[PET-OMat-S (machine-learned potential)] Cu5Pt (space group #47): volume = 12.5 Å³/atom
[DFT (PBEsol)] NaLi2CuO2 (space group I4mm): volume = 11.6 Å³/atom
[MACE-MPA-0 (machine-learned potential)] V2Ti3N5 (space group #71): volume = 9.1 Å³/atom
[PBE+D3(BJ)] PtWS4 (space group #187), +2% biaxial strain in the (0001) plane: volume = 18.5 Å³/atom
[DFT (PBEsol)] AlScGa2O6 (space group #1), +1% biaxial strain in the (100) plane: volume = 10.9 Å³/atom
[DFT (PBE)] SnHgNb6 (space group #200): volume = 18.7 Å³/atom
[DFT (PBEsol)] In5N2P3 (space group #8), -3% biaxial strain in the (11-20) plane: volume = 20.5 Å³/atom
[GFN1-xTB (tight binding)] ordered In0.25Ga0.5Sc0.25N (space group #111), +2% uniaxial strain along [100]: volume = 12.0 Å³/atom
[DFT (PBEsol)] ordered Hf0.5Ti0.5Ge (space group #166): volume = 18.1 Å³/atom
[DFT (PBEsol)] Mg3Cd3S5Se (space group #25): volume = 19.1 Å³/atom
[DFT (PBEsol)] HfW4CN4 (space group #160): volume = 10.3 Å³/atom
[DFT (PBEsol)] AgBSn (space group P63/mmc): volume = 17.5 Å³/atom